HSE06-D3(BJ)//r²SCAN+rVV10 with a CCSD(T) cluster correction predicts that the etch step (*Si)GeH3 → *SiH + GeH2(g) (GeH2 leaving; once the site has reacted with 2 H2) on H/Si0.5Ge0.5(100)-(2×1) at a coverage of one H on each dimer atom (at the Ge that starts bonded to H at 1.53, H at 1.53, H at 1.54 and Si at 2.39 Å, whose 1.53 Å bond breaks, whose 2.39 Å bond breaks, 1.22 nm² cell) (remark: r2SCAN+rVV10 missed its lab check on barriers; a lower path may exist; one random arrangement of the alloy; the products lie above the transition state; the saddle covers only part of the step) has an Ea of 1.45 eV and an overall activation barrier including desorption (largest uphill energy difference from any state to a later one) of 1.99 eV.